Calculated properties

gaseous LaH, name: lanthanum monohydride by r²SCAN-D4//ωB97X-D3(BJ) → ΔE$_{elec}$(triplet − singlet) 0.00 eV
bare Mo(110) slab, bis(cyclopentadienyl)dihydridomolybdenum adsorbed on a full inhibitor layer of acetic acid (bound by AcOH → C2H3O* + O* + ½ H2; 3.9 per nm²), 1.54 nm² supercell, gas pressure 10 Pa by transition-state theory on optB88-vdW//r²SCAN+rVV10 (remark: not checked against measurements; with estimated vibrations) → log10 of the equilibrium site occupancy (fraction of sites) by the intact molecule at 250 °C, neglecting reactions -10.4
C dangling bond back-bonded to three Si atoms near the interface of SiO$_{2}$ on the polar (0001) and (000-1) faces of 4H-SiC, 0.8 Å into the 4H-SiC from interface 2, the C face, (000-1), of 4H-SiC against SiO2, total charge 0, reaction: among the atoms of C• + HCl, a step that breaks Cl-H and forms Si-Cl and O-H by HISS + transition-state theory with a kT/h prefactor (remark: one path at one site in one model; a more direct path may be much lower; not checked against measurements) → order of magnitude, log10(k/s⁻¹), of the forward rate with zero-point vibrational energy correction at 125 °C -8.4, order of magnitude, log10(k/s⁻¹), of the forward rate with zero-point vibrational energy correction at 400 °C 0.6, common logarithm of the zero-point-corrected back-reaction rate in s⁻¹ at 125 °C 9.3, common logarithm of the zero-point-corrected back-reaction rate in s⁻¹ at 400 °C 11.0
TiI₄ on clean α-Al₂O₃(0001), non-dissociative adsorption, θ = 0.73 nm⁻² by r²SCAN+rVV10 (remark: partly dissociated, with a bond stretched by over 18%; at best metastable, as a reacted form is lower in r2SCAN+rVV10) → shortest I_ads–Al_surf bond distance 2.61 Å, shortest Ti_ads–O_surf bond distance 1.97 Å, largest adsorption-induced change in I-Ti bond length 0.596 Å
scission of surface-bound Ru(CO)$_{2}$ into surface-bound Ru(CO) and CO on Ru(10$\bar{1}$5) by RPBE//rev-vdW-DF2 (remark: this method puts whole depositions too far uphill) → reaction energy at infinite separation of the adsorbed species 0.05 eV
reaction Co(acac)2* → Co(CH3C(O)CHC(CH2)O)(acac)* + H* on Si-terminated CoSi2(111), acac: acetylacetonate by harmonic transition-state theory on rev-vdW-DF2 (remark: this method missed its lab check on barriers) → log10 of the forward rate coefficient in s⁻¹ at 200 °C 10.3, log10 of the forward rate coefficient in s⁻¹ at 300 °C 11.0, log10 of the forward rate coefficient in s⁻¹ at 400 °C 11.5, log10(k$_{rev}$/s⁻¹) at 300 °C, per site at unit coverages 4.9, base-10 logarithm of the reactive sticking coefficient at 300 °C 0.0
a-In-Ga-O (In:Ga = 2:1) containing an H_i defect, E$_{F}$ − E$_{CBM}$ = 0, Δμ = 0 with respect to ½H$_{2}$ by HISS (remark: a learned potential made the glass; not checked against measurements) → std. dev. of formation energy over sites, q = +1 0.24 eV, SD over sites of the formation energy E$_{f}$ in the -1 charge state (non-hydride configurations excluded at -1) 0.39 eV
reaction CH2* → CH* + H* on Si-terminated ZrSi2(021) (axes c < a < b) by r²SCAN+rVV10//rev-vdW-DF2 (remark: the same calculation in rev-vdW-DF2 missed its lab check) → forward barrier E$_{a}$,fwd, referenced to the adsorbed reactant 0.88 eV
SiCH₃(ads) → CH₃(ads) + Si(ads) on the Co(0001) surface by r²SCAN+rVV10//rev-vdW-DF2 (remark: not checked against measurements) → reaction energy at infinite separation of the adsorbed species 0.61 eV
clean NiSi(010) (Pnma setting, b the shortest axis), N atom (in C6H18N3Si; bonded to 2 C and Si, and to Si of the surface) of reacted SiH(NMe2)3 (split into C6H18N3Si (on Si) and H (on Ni)), θ = 0.89 nm⁻² by PBEsol ΔSCF on r²SCAN+rVV10 geometries (remark: not checked against measurements; the thin slab distorts; the surface is metastable, as it has a lower form; other products may be lower) → work-function-corrected N 1s BE shift (adsorbate-free surface Φ added) relative to N coordinated to 2 C and one Si in tris(dimethylamino)silane (TDMAS) vapor 1.06 eV
surface-bound NbI on silicon-terminated NbSi$_{2}$(10$\bar{1}$2) by optB88-vdW//rev-vdW-DF2 (remark: the same calculation in rev-vdW-DF2 missed its lab check) → formation energy referenced to solid Nb and gas-phase HI and H$_{2}$ -2.04 eV
low-density amorphous structure of InGaZnO$_{4}$ at 5.24 grams per cubic centimetre, O atom (neighbours Ga at 1.88 Å (which has 4 O), Ga at 1.90 Å (4 O), Zn at 1.98 Å (4 O)), defect-free, melt-quenched sample 2, broadened by 1 eV, energy scale aligned to the experimental peak of ZnO by r²SCAN with a full core hole (remark: not checked against measurements; a learned potential made the glass) → absolute height of the 1st of 3 peaks in the oxygen K-edge absorption spectrum 1.02 Mb, σ$_{abs}$ at O K-edge peak 2 of 3 0.94 Mb, maximum cross-section of the 3rd of 3 peaks in the O K-edge absorption spectrum 0.36 Mb
amorphous SiO2 with 4.1 OH per nm², reaction C3H9Si* + H2O → C3H10OSi + H* at a full inhibitor layer of (dimethylamino)trimethylsilane (bound by SiMe3(NMe2) + H* → SiC3H9* + C2H7N; 2.8 per nm²), 1.45 nm² cell, gas at 10 Pa by transition-state theory on optB88-vdW//r²SCAN+rVV10 (remark: r2SCAN+rVV10 missed its lab check on layers' densities and losses; one patch of a glass that a learned potential made; the slab has a lower form) → Arrhenius activation energy referenced to the adsorbed state at 250 °C 1.67 eV, log10 of the surface reaction rate constant relative to the adsorbed state, k in s⁻¹, T = 250 °C -4.6, decadic logarithm of the reverse reaction rate constant, k in s⁻¹, at 250 °C -1.3, base-10 logarithm of the product desorption rate constant in s⁻¹ at 250 °C 11.9, log10 of the reaction probability at 250 °C -15.5
transition state of the gas-phase oxidative addition MoCp(CO)(NO) + NH3 → MoH(NH2)Cp(CO)(NO), on the S = 0 spin surface by ωB97X-D3(BJ) → interatomic distance R(N-H) of the cleaving bond 1.59 Å, Mayer bond order for the N-H bond being cleaved 0.30, forming Mo–N bond length 2.16 Å, Mayer bond order of the developing molybdenum–nitrogen bond 0.65, forming Mo–H bond length 1.71 Å, Mayer bond order of the developing molybdenum–hydrogen bond 0.51
SH on P's site in free-standing monolayer phosphorene by DFT-HSE06 (remark: such sites, shapes and spins missed their lab check) → total magnetic moment (spin only) in charge state 0 0.0 μB
amorphous oxide with a metal composition of In:Ga:Zn = 3:1:1, O atom (bonded to 2 In, 1 Ga and 1 Zn; 3.13 Å from the defect) at an O vacancy holding one H (charge +1; as H on metal; the missing O was bonded to 2 In and 1 Zn; nearest metals In at 1.8 Å, Zn at 1.9 Å, In at 2.1 Å, In at 3.3 Å and Zn at 3.4 Å) by DFT-r2SCAN (remark: not checked against measurements; a learned potential made the glass; includes a lasting rearrangement of the glass; without the cell's charged background, about 0.2 eV higher per unit of positive charge; with the core hole its sign may differ) → initial-state ΔBE(O 1s) vs. the O mean in the defect-free film -0.21 eV, O 1s binding energy shift in the initial-state approximation, relative to the same atom without the defect -0.09 eV